With r²SCAN, we obtain for cubic CdRbF$_3$ in Pm$\bar{3}$m ((110)-plane biaxial strain: -0.75%) an electron effective mass m* of 0.44 m_e. With PBEsol+D3(BJ), we obtain for Ca2SrP2O8 in R-3m an electron effective mass m* of 1.12 m_e. With PBE+D3(BJ), we obtain for Sn4S5Se3 in P3m1 (+2.4% biaxial strain in the (0001) plane, other dimensions held) an electron effective mass m* of 0.36 m_e. Calculations on LiOH in P4/nmm (+2% biaxial strain in the (001) plane) with LDA yield an electron effective mass m* of 0.66 m_e. Calculations on Sr2ZrGeO6 in Amm2 with optB86b-vdW yield an electron effective mass m* of 0.36 m_e. With MS2, we obtain for orthorhombic ordered W$_{0.5}$Mo$_{0.5}$O$_3$ in Pmm2 (remark: doubtful) an electron effective mass m* of 0.24 m_e. With PBEsol, we obtain for BiScN2 in C2/m an electron effective mass m* of 0.42 m_e. With revPBE, we obtain for tetragonal Hf$_2$SrBaO$_6$ in P4/mmm (under an applied pressure of 5 GPa) an electron effective mass m* of 0.47 m_e. Calculations on tetragonal In$_2$Te$_5$ in I4/m with PBE (remark: doubtful) yield an electron effective mass m* of 0.33 m_e. With r²SCAN, we obtain for monoclinic PbGeSi$_2$O$_8$ in C2 an electron effective mass m* of 0.82 m_e. With BLYP, we obtain for γ-Si3N4 in Fd-3m (-0.8% biaxial strain in the (110) plane) an electron effective mass m* of 0.39 m_e. When Si3N4 (amorphous) is measured, the electron mass is 0.5 m_e (film, approximate value). Calculations on monoclinic GeSi$_2$N$_4$ in P2$_1$/m (under uniaxial strain of +1% in the [001] direction, other dimensions fixed) with PBE yield an electron effective mass m* of 0.42 m_e.